Calculations on silicon-site aluminum adjacent to silicon-site aluminum in disilicon dinitride oxide in Cmc2_1, no. 36 (most favourable atomic arrangement for each defect charge) with DD-r²SCAN (remark: not checked against measurements) yield a relaxation volume (charge 0) of 12.8 Å³.
Calculations on oxygen hopping between interstitial positions in vanadium carbide in Fm-3m, no. 225 (O on the C site with that atom kicked out in the ground state, at the highest saddle point for 3D diffusion, where O has 4 C and 4 V neighbors) with r2SCAN (remark: run without spin, though r2SCAN would give the crystal moments; rough, from a coarse k-mesh) yield a relaxation volume of 10.8 Å³.
With DD-r²SCAN, we obtain for C on O's site next to Ca on Hf's site in monoclinic HfO2 in P21/c (in its lowest form at each charge) (remark: not checked against measurements) a relaxation volume (charge 0) of 11.4 Å³.
With r²SCAN (VASP), we obtain for Ga substituting for C at an intrinsic stacking fault (ISF) on (111) in carbon in Fd-3m, no. 227 (defect charge 0, associated charge carrier included, high-doping limit) a relaxation volume (far from the fault) of 10.8 Å³.
Calculations on indium-site tin adjacent to indium-site zinc in bixbyite indium oxide (most favourable atomic arrangement for each defect charge) with r2SCAN (remark: not checked against measurements) yield a relaxation volume (charge 0) of -6.3 Å³, a slope of the formation energy with tensile biaxial strain in the (001) plane (charge 0, minimum over orientations) of 65 meV/%, a slope of the formation energy with tensile biaxial strain in the (001) plane (charge 0, maximum over orientations) of 69 meV/%, a slope of the formation energy with tensile strain under uniaxial stress along [110] (charge 0, minimum over orientations) of 7 meV/% and a slope of the formation energy with tensile strain under uniaxial stress along [110] (charge 0, maximum over orientations) of 40 meV/%.
Calculations on oxygen-site nitrogen adjacent to hafnium-site titanium in hafnon (hafnium silicate) (most favourable atomic arrangement for each defect charge) with r2SCAN (remark: not checked against measurements) yield a relaxation volume (charge -1, Fermi level at the valence band top) of -2.2 Å³, a relaxation volume (charge -1, Fermi level at the conduction band bottom) of -6.2 Å³, a slope of the formation energy with tensile biaxial strain in the (001) plane (charge -1, Fermi level at the valence band top) of 90 meV/%, a slope of the formation energy with tensile strain under uniaxial stress along [100] (charge -1, Fermi level at the valence band top, minimum over orientations) of 39 meV/% and a slope of the formation energy with tensile strain under uniaxial stress along [100] (charge -1, Fermi level at the valence band top, maximum over orientations) of 46 meV/%.
Calculations on a silicon-on-tungsten antisite in tungsten disilicide in I4/mmm, no. 139 with r2SCAN yield a relaxation volume (300-site supercell) of 3.1 Å³ and a Bader charge of the antisite Si atom of 0.03 e.
With HSE06, we obtain for S on Si's site next to Te on Si's site in diamond cubic Si in Fd-3m (in its lowest form at each charge) a relaxation volume (charge +2, Fermi level at the valence band top) of 13.2 Å³, a relaxation volume (charge +2, Fermi level at the conduction band bottom) of 7.5 Å³, a slope of the formation energy with tensile biaxial strain in the (001) plane (charge +2, Fermi level at the valence band top) of -101 meV/%, a slope of the formation energy with tensile strain under uniaxial stress along [110] (charge +2, Fermi level at the valence band top, minimum over orientations) of -98 meV/% and a slope of the formation energy with tensile strain under uniaxial stress along [110] (charge +2, Fermi level at the valence band top, maximum over orientations) of 4 meV/%.
Calculations on oxygen-site carbon adjacent to gallium-site zinc in beta-gallium oxide in C2/m, no. 12 (most favourable atomic arrangement for each defect charge) with r2SCAN (remark: not checked against measurements) yield a relaxation volume (charge 0) of 7.5 Å³.
With r2SCAN, we obtain for an oxygen interstitial defect adjacent to a vacant niobium site in niobium trialuminide in I4/mmm, no. 139 (D0_22 structure) a relaxation volume (256-site supercell) of -1.4 Å³, a distance from the defect atom to the nearest Al atom of 1.99 Å, a distance from the O defect atom to the center of the vacant site of 1.60 Å and a Bader charge of the O defect atom of -1.91 e.
With HSE06, we obtain for aluminum-site hafnium adjacent to a vacant oxygen site in corundum (alumina) (most favourable atomic arrangement for each defect charge) (remark: not checked against measurements) a relaxation volume (charge +1, Fermi level at the valence band top) of 6.5 Å³, a relaxation volume (charge +1, Fermi level at the conduction band bottom) of 14.8 Å³, a slope of the formation energy with tensile biaxial strain in the (001) plane (charge +1, Fermi level at the valence band top) of -127 meV/%, a slope of the formation energy with tensile strain under uniaxial stress along [100] (charge +1, Fermi level at the valence band top, minimum over orientations) of -48 meV/% and a slope of the formation energy with tensile strain under uniaxial stress along [100] (charge +1, Fermi level at the valence band top, maximum over orientations) of -41 meV/%.
Calculations on P on Si's site next to a vacancy of Zr in ZrSiO4 in I41/amd (in its lowest form at each charge) with DD-r²SCAN (remark: not checked against measurements) yield a relaxation volume (charge -1, Fermi level at the valence band top) of 2.8 Å³, a relaxation volume (charge -1, Fermi level at the conduction band bottom) of -1.5 Å³, a slope of the formation energy with tensile biaxial strain in the (001) plane (charge -1, Fermi level at the valence band top) of -28 meV/%, a slope of the formation energy with tensile strain under uniaxial stress along [100] (charge -1, Fermi level at the valence band top, minimum over orientations) of -98 meV/% and a slope of the formation energy with tensile strain under uniaxial stress along [100] (charge -1, Fermi level at the valence band top, maximum over orientations) of 71 meV/%.